{"compound": "SiO2 (amorphous, surface OH: 4.1 nm⁻²)", "system": "band of the antisymmetric C-H stretch of CH3 bonded to N (mixed with the antisymmetric C-H stretch of CH3 bonded to Si; the lower in wavenumber of 2 such; one mode per cell) at the reacting site before the step O-H* + O-SiMe2(NMe2)* → (O)2SiMe2* + HNMe2 (earlier: SiMe2(NMe2)2 binds at O-H and loses NMe2 as HNMe2), in-plane cell area of 1.5 nm²", "method": "rev-vdW-DF2", "remark": "such values missed their lab check in r2SCAN+rVV10; one small patch, and a learned potential made the glass", "harmonic vibrational wavenumber ν̃ [cm⁻¹]": 3013}
{"compound": "neutral Be atom interacting with a neutral As atom in vacuum", "system": "lowest electronic state found, relative to the separated-atom limit", "method": "scalar-relativistic r2SCAN", "remark": "not checked against measurements", "V(r = 0.1 Å) [eV]": 9244.9, "V(r = 0.125 Å) [eV]": 6417.4, "V(r = 0.15 Å) [eV]": 4645.4, "V(r = 0.2 Å) [eV]": 2640.9, "V(r = 0.25 Å) [eV]": 1638.4, "V(r = 0.3 Å) [eV]": 1094.0}
{"compound": "a 6-atom Ti cluster on Al(111)", "system": "unreacted with the surface", "method": "r2SCAN+rVV10", "remark": "this method missed its lab check; a larger cell may hold a lower, longer shape; rests on an intact structure that is metastable against reacting with the surface; the program warned about an electronic state", "energy of the heaped or upright form less the flat-lying form [eV]": 0.32}
{"compound": "tetragonal Sn2Au2Ba", "space_group": "No. 129", "system": "cell and coordinates from the r²SCAN meta-GGA", "method": "r2SCAN + Boltzmann transport with a constant mean free path", "remark": "this method missed its lab check; so anisotropic that a polycrystal's value can lie far from the mean", "apparent Hall density at T = 295 K based on the magnitude of the average RH [×10²² cm⁻³]": 2.71, "ratio of Hall mobility to mean free path (in nm) at 295 K [cm² V⁻¹ s⁻¹]": 1.44}
{"compound": "hexagonal Be2Hf", "space_group": "No. 191", "system": "cell and coordinates from the r²SCAN meta-GGA", "method": "r2SCAN with spin–orbit coupling", "remark": "the lattice has imaginary phonons at 295 K in one or more functionals", "specific Sharvin conductance, (0001) plane [×10¹⁵ S/m²]": 0.933, "specific Sharvin conductance, (10-10) plane [×10¹⁵ S/m²]": 0.723, "specific Sharvin conductance, (11-20) plane [×10¹⁵ S/m²]": 0.734, "specific Sharvin conductance, (10-11) plane [×10¹⁵ S/m²]": 0.884}
{"compound": "gaseous Ir(iPr-amd)", "system": "name: (N,N'-diisopropylacetamidinato)iridium", "method": "ωB97M-V without VV10//ωB97X-D3(BJ)", "total dipole moment [D]": 2.46}
{"compound": "Ge-substituted brookite TiO2 (6 Ge replacing Ti per 8 formula units)", "system": "one quasi-random cell, stress-free, space group Pc", "method": "r2SCAN+rVV10", "remark": "not checked against measurements; the brookite cell's phonons weren't tested", "avg. bond distance for Ge [angstrom]": 1.891, "ECoN(Ge)": 6, "avg. bond distance for Ti [angstrom]": 1.940, "ECoN(Ti)": 5.9}
{"compound": "reaction HCOOH* → HCO* + OH* on Ru(10-15) precovered with 0.6 cymene per nm²", "system": "1.69 nm² cell, cymene: p-cymene", "method": "harmonic transition-state theory on optB88-vdW//rev-vdW-DF2", "remark": "the same calculation in rev-vdW-DF2 missed its lab check on clean surfaces' barriers; the search may have missed a lower arrangement of the layer", "log10 of the reverse rate constant in s⁻¹ at 300 °C, per site at unit coverages": 1.4}
{"compound": "GaAs (gallium(III) arsenide)", "system": "interstitial C", "method": "r2SCAN with HSE06 band edges", "remark": "a lower state may be missing", "maximum stable charge state [e]": 1, "lower end of the stable charge-state range [e]": -1}
{"compound": "dissociation of adsorbed CH2C(CH2)N into adsorbed CH2CN and CH2 on the Si-terminated CoSi2(111) surface", "method": "rev-vdW-DF2", "remark": "this method missed its lab check", "ETS − EIS, with the adsorbed reactant as initial state [eV]": 1.79}
{"compound": "gas-phase dissociative ionization e⁻ + GaH2(OMe) → GaH(OMe) + H⁺ + 2 e⁻", "method": "PBE0-D3(BJ)//ωB97X-D3(BJ)", "remark": "not checked against measurements", "thermochemical onset at 0 K [eV]": 16.85}
{"compound": "interstitial H near the interface of nitrided SiO2 on 4H-SiC(11-20)", "system": "5.3 Å into the 4H-SiC from interface 2, bonded to 1 C + 1 Si at charge +1, bonded to 4 Si at charge -1", "method": "HSE06 hybrid DFT", "remark": "one site in one model; a metastable level; its depth differs with its charge; this method missed its lab check", "0/-1 CTL referenced to the 4H-SiC VBM [eV]": 1.23, "depth of the 0/-1 charge transition level below the conduction band edge of 4H-SiC [eV]": 1.91, "(0/-1) charge transition level above the VBM of amorphous SiO2 [eV]": 3.82, "energy from the 0/-1 transition level up to the amorphous SiO2 CBM [eV]": 3.65}
{"compound": "ZrO2", "space_group": "Pca21", "system": "Ag on Zr's site", "method": "HSE06 hybrid DFT", "remark": "less sure for a partly filled d or f shell; the host's gap may be too narrow", "(+1/0) donor level above the valence band [eV]": 0.62, "(+1/0) donor level below the conduction band [eV]": 4.91, "(0/-1) acceptor level above the valence band [eV]": 1.10, "(0/-1) acceptor level below the conduction band [eV]": 4.43, "(-1/-2) double acceptor level above the valence band [eV]": 1.73, "(-1/-2) double acceptor level below the conduction band [eV]": 3.80}
{"compound": "an adlayer of OH on Si/Ti-terminated Ti5Si3(0001)", "system": "1.44 nm² cell", "method": "rev-vdW-DF2", "remark": "the surface itself rearranges; the program warned about an electronic state", "surface work function at 10.4 adsorbates/nm² [eV]": 4.04, "adsorbate Bader charge, averaged over the adlayer, at 10.4 adsorbates/nm² [e]": -0.73, "surface work function at 14.6 adsorbates/nm² [eV]": 4.29, "adsorbate Bader charge, averaged over the adlayer, at 14.6 adsorbates/nm² [e]": -0.72}
{"compound": "In-Ga-Zn oxide (amorphous, 1:2:1 metal atomic ratio)", "system": "Zn atom (bonded to 5 O at 1.92 to 2.32 Å), quenched sample no. 2, free of defects", "method": "LAK on r2SCAN geometries", "remark": "such values missed their lab check; a learned potential made the glass", "QCC C_Q for Zn-67 [MHz]": 29.1}
{"compound": "bare RuO2(110) surface", "system": "inhibitor layer of aniline (bound by aniline → C6H6N* + H*), A = 1.18 nm² per cell", "method": "RPBE//r2SCAN+rVV10", "remark": "r2SCAN+rVV10 missed its lab check on layers' densities and losses; another form of the layer is likelier; its electronic state is in doubt", "ΔE_rxn per added molecule, 0 → 0.9 nm⁻² [eV]": -0.55, "ΔE_rxn per added molecule, 0.9 → 1.7 nm⁻² [eV]": -0.59, "ΔE_rxn per added molecule, 1.7 → 2.6 nm⁻² [eV]": 0.15}